Computed values

GGA-PBEsol predicts that TiRhCu2Ni2 [Imm2] (1 + 1 superlattice) has a B0 of 209 GPa.
MACE-MPA-0 (machine-learned potential) predicts that Co3Pt [No. 123] has a B0 of 220 GPa.
PET-MAD-S 1.6 (machine-learned potential) gives Cu2AlGaTe4 [I-4] (1 + 1 superlattice) a B0 of 52 GPa.
PET-OMat-S (machine-learned potential) gives Nb2Cd3Ir3 [No. 166] (m/n superlattice, m = 1, n = 1) a B0 of 172 GPa.
PET-OMat-S (machine-learned potential) gives TaNi3Al2 [P4/mmm] a B0 of 173 GPa.
PET-MAD-S 1.6 (machine-learned potential) gives ordered Nb2Se1.5S1.5 [No. 6] (m/n superlattice, m = 1, n = 1) a B0 of 76 GPa.
PET-OMat-S (machine-learned potential) predicts that RhPt2Ga2 [No. 65] has a B0 of 169 GPa.
In experiments on SrO (Fm-3m), the bulk modulus is 89 GPa. WC gives SrO (strontia) [No. 194] a B0 of 95 GPa.